DFT results

r²SCAN+rVV10 run on bare Mo(110) surface, reaction MoO2Cl2 → MoO2Cl* + Cl* at a full inhibitor layer of trichloro(propyl)silane (bound by Si(nPr)Cl3 → SiC3H7* + 3 Cl*; 2.0 per nm²), lateral cell area: 1.54 nm² (remark: the inhibitors move aside, over an unknown barrier) finished: Bader partial charge on the reacting Cl atom in the transition-state structure = -0.61 e